ZrTi₅Co₆ [Cmmm, no. 65]; r2SCAN with spin–orbit coupling; μ_orb of Zr (spins ∥ a): -0.006 μB
V₆AuAl [Pm-3, no. 200], 197Au Mössbauer spectrum; r2SCAN meta-GGA; ΔEQ(Au): 0.35 mm/s; principal component of the electric field gradient at the gold site: 3.30 ×10²¹ V/m²; Au-site field-gradient asymmetry parameter: 0.00
Rb₃OsCl₈ [P6₃mc, no. 186]; r2SCAN+rVV10; size of the Os NMR quadrupolar coupling CQ: 112 MHz; highest Os NQR frequency: 56.1 MHz
TiTaNi₁₄ [P4/mmm, no. 123]; r2SCAN with spin–orbit coupling; orbital contribution to the Ta magnetic moment with spins oriented along the c axis: 0.000 μB; μ_orb of Ta (spins ∥ a): -0.002 μB
PdSbO₄ [I4₁md, no. 109]; r2SCAN meta-GGA; 66 component of the elastic stiffness tensor in Voigt notation: 15.9 GPa
UNiSi [Pnma, no. 62]; r2SCAN meta-GGA; average Bader charge of U: 1.31 e; average Bader charge of Ni: -0.66 e; average Bader charge of Si: -0.66 e
YMn₄Si₂ [Cmmm, no. 65]; r2SCAN meta-GGA; paramagnetic Curie temperature θp: -1240 K
RaSrMn₂O₆ [P6₃/mmc, no. 194]; r2SCAN with spin–orbit coupling; μ_orb of Mn (spins ∥ a): -0.012 μB
P-43m Cu3TaSe4(100) on I4mm Pb2ZrTiO6(110) [perovskite (100)]; r2SCAN+rVV10 with HSE06 band edges; valence band offset of the film with respect to the substrate: 0.34 eV; conduction band offset of the film with respect to the substrate: -0.37 eV
CaAuIn₃ [I4mm, no. 107], 197Au Mössbauer spectrum; r2SCAN meta-GGA; ΔEQ(Au): -1.64 mm/s; principal component of the electric field gradient at the gold site: -15.4 ×10²¹ V/m²; Au-site field-gradient asymmetry parameter: 0.00
BaMgAuAl2 [Imm2]; r2SCAN meta-GGA; principal component of the electric field gradient at the gold site: 22.4 ×10²¹ V/m²; Au-site field-gradient asymmetry parameter: 0.05; size of the Au NMR quadrupolar coupling CQ: 296 MHz; highest Au NQR frequency: 148 MHz
RbAu(IO₃)₄ [C2, no. 5]; r2SCAN meta-GGA; principal component of the electric field gradient at the gold site: 13.4 ×10²¹ V/m²; Au-site field-gradient asymmetry parameter: 0.18
Bi₄Te₃Se₃ [R3m, no. 160], holes; r2SCAN with spin–orbit coupling (remark: The undoped crystal's own electrons and holes change the coefficient by 10 μV/K or more up to 10¹⁹ per cm³ at 300 K, up to 10²⁰ at 600 K and up to 10²⁰ at 900 K, and the second set's often at heavier doping and lower temperature too. Those values hang on the gap, and on giving electrons and holes the same relaxation time. r2SCAN usually makes a gap too narrow. HSE06 gives these bands a gap of 0.17 eV); thermopower S with 1e+18 carriers/cm³ at 900 K: 1 uV/K; thermopower S with 1e+19 carriers/cm³ at 900 K: 25 uV/K
MgB₂C₂ [Cmce, no. 64], C self-interstitial; HSE06 hybrid DFT; (0/+) donor level above the valence band: 0.20 eV; (0/+) donor level below the conduction band: 1.69 eV; (−/0) acceptor level above the valence band: 0.59 eV; (−/0) acceptor level below the conduction band: 1.31 eV; (2−/−) double acceptor level above the valence band: 1.03 eV; (2−/−) double acceptor level below the conduction band: 0.86 eV
Ga₂GeO₅ [Cmcm, no. 63], substitutional Sb on the Ge site, in the growth that favours it most; r2SCAN with HSE06 band edges (remark: further charges may be stable); ΔHf (EF = E_VBM + Eg/2): -0.34 eV
Y2Ir2Sn [C2/c]; r2SCAN meta-GGA; principal component of the electric field gradient at the iridium site: -21.1 ×10²¹ V/m²; Ir-site field-gradient asymmetry parameter: 0.92; size of the Ir NMR quadrupolar coupling CQ: 416 MHz; highest Ir NQR frequency: 236 MHz